Simulation summary

Crystal & Symmetry & Functional & Result \\
\hline
Au$_5$Zn$_4$ & P6$_3$/mcm & DFT-r2SCAN & Au 5d PDOS at E$_F$ (states/eV/Au atom) 0.063; Zn 3d PDOS at E$_F$ (states/eV/Zn atom) 0.005 \\
Rb2GdF6 & P-62m & DFT-r2SCAN & Gd 5d PDOS at E$_F$ (states/eV/Gd atom) 0.008; Gd 4f PDOS at E$_F$ (states/eV/Gd atom) 0.70; F 2p PDOS at E$_F$ (states/eV/F atom) 1.37 \\
Ag$_3$GeF$_6$ & Pnnm & DFT-r2SCAN & Ag 4d PDOS at E$_F$ (states/eV/Ag atom) 0.063; Ge 4s PDOS at E$_F$ (states/eV/Ge atom) 0.010; Ge 4p PDOS at E$_F$ (states/eV/Ge atom) 0.011; F 2p PDOS at E$_F$ (states/eV/F atom) 0.049 \\
ScNi$_2$Si$_3$ & I4/mmm & DFT-r2SCAN & Sc 3d PDOS at E$_F$ (states/eV/Sc atom) 0.59; Ni 3d PDOS at E$_F$ (states/eV/Ni atom) 0.36; Si 3p PDOS at E$_F$ (states/eV/Si atom) 0.22 \\
V$_2$Pd$_8$Zn & C2/m & DFT-r2SCAN & V 3d PDOS at E$_F$ (states/eV/V atom) 1.67; Pd 4d PDOS at E$_F$ (states/eV/Pd atom) 0.37; Zn 3d PDOS at E$_F$ (states/eV/Zn atom) 0.010 \\
Ni2Te & P-3m1 & r2SCAN+rVV10 & Ni 3d PDOS at E$_F$ (states/eV/Ni atom) 0.70; Te 5s PDOS at E$_F$ (states/eV/Te atom) 0.014; Te 5p PDOS at E$_F$ (states/eV/Te atom) 0.32 \\
La4Bi2TeSe & P2/m & r2SCAN+rVV10 & Se 4p PDOS at E$_F$ (states/eV/Se atom) 0.047 \\
LaPt$_3$Al$_2$ & Cmcm & DFT-r2SCAN & La 5d PDOS at E$_F$ (states/eV/La atom) 0.79; La 4f PDOS at E$_F$ (states/eV/La atom) 0.088; Pt 5d PDOS at E$_F$ (states/eV/Pt atom) 0.23; Al 3p PDOS at E$_F$ (states/eV/Al atom) 0.43 \\
ZrMn$_6$GaSn$_5$ & P$\bar{6}$m2 & DFT-r2SCAN & Zr 4d PDOS at E$_F$ (states/eV/Zr atom) 0.64; Mn 3d PDOS at E$_F$ (states/eV/Mn atom) 0.75; Ga 4s PDOS at E$_F$ (states/eV/Ga atom) 0.032; Ga 4p PDOS at E$_F$ (states/eV/Ga atom) 0.20; Sn 5s PDOS at E$_F$ (states/eV/Sn atom) 0.030; Sn 5p PDOS at E$_F$ (states/eV/Sn atom) 0.25 \\
Ti$_2$Si$_3$ & Fmmm & DFT-r2SCAN & Ti 3d PDOS at E$_F$ (states/eV/Ti atom) 0.43; Si 3p PDOS at E$_F$ (states/eV/Si atom) 0.040 \\
Sc$_4$RhPd$_3$ & P4/mmm & DFT-r2SCAN & Sc 3d PDOS at E$_F$ (states/eV/Sc atom) 0.57; Rh 4d PDOS at E$_F$ (states/eV/Rh atom) 0.49; Pd 4d PDOS at E$_F$ (states/eV/Pd atom) 0.19 \\
CaCu$_2$In$_4$ & Pnma & DFT-r2SCAN & Ca 3d PDOS at E$_F$ (states/eV/Ca atom) 0.30; Cu 3d PDOS at E$_F$ (states/eV/Cu atom) 0.070; In 5s PDOS at E$_F$ (states/eV/In atom) 0.074; In 5p PDOS at E$_F$ (states/eV/In atom) 0.32 \\